DFT results

formula, system, method, remark, electronic energy of the second transition state relative to the separated reactants (H transfer) [kJ/mol], electronic energy of the third intermediate relative to the separated reactants (adduct) [kJ/mol]
the aqueous cleavage of the Si-O bond of Si(OSiH3)2F-OSiH3 (a cluster model of SiO2) by HF with H3O⁺, "3 further explicit waters, etchant at 1 mol/L, its parts already together, associative path", ωB97M-V/SMD//B3LYP-D4, this method missed its lab check, -26.6, -30.1